DFT results

A neutral Cu vacancy (VCu) in Cu3PSe3S [No. 8] was studied in r2SCAN, where its vacancy-induced Δμ_tot equals 0.00 Bohr magnetons.
A neutral Sc vacancy (VSc) in Sc2Ti2O7 [No. 12] was studied in r2SCAN, where its vacancy-induced Δμ_tot equals 1 Bohr magnetons.
A neutral Ga vacancy (VGa) in La2GaTe [No. 63] was studied in r2SCAN, where its vacancy-induced Δμ_tot equals 0.75 Bohr magnetons.
Within r2SCAN, a neutral Se vacancy (VSe) in kesterite CZTSe is found to have a vacancy-induced Δμ_tot of 0.00 Bohr magnetons.